At the DFT (LDA) level, tetragonal Pb2CuTeO6 (space group I4/m, no. 87) shows a net magnetization of 0.00 μB/atom.
According to revPBE+D3, monoclinic Mg3Cd4HgSe8 (space group Pm, no. 6) (+2% biaxial strain in (010), no Poisson relaxation) has a me* of 0.12 m_0.
At the DFT (PBEsol) level, hexagonal MnGa2SiO6 (space group P-6m2, no. 187) shows a volume per atom of 10.4 Å³/atom.
At the DFT (PBEsol) level, Nb2CN (space group Fd-3m) shows a volume per atom of 10.8 Å³/atom.
According to DFT (PBEsol), tetragonal CrB (space group I4_1/amd, no. 141) (under +4.5% shear between [110] and [001]) has a density of electronic states g(E) within roughly 0.2 eV on either side of the Fermi level of 0.536 states/eV per atom, an E_strain of 12.46 meV per atom and a shear stress component of 10.89 GPa.
According to GFN1-xTB (tight binding), orthorhombic W3MoSe8 (space group Imm2, no. 44) (+0.5% (001) biaxial strain) has an orientationally averaged effective hole mass (harmonic average) of 0.810 m_0, an E_strain of 0.394 meV per atom and an average in-plane stress (σxx + σyy)/2 (tensile > 0) of 0.627 GPa.
According to DFT (LDA), SbNbO4 (space group Pna21) has a calculated Eg of 2.65 eV. As measured, SbNbO4 (Pna21) has a band gap of 3.12 eV (powder).
According to PBE+D3(BJ), tetragonal LiAu2SbI6 (space group P4/m, no. 83) has a formation energy from the elements of -0.24 eV atom⁻¹.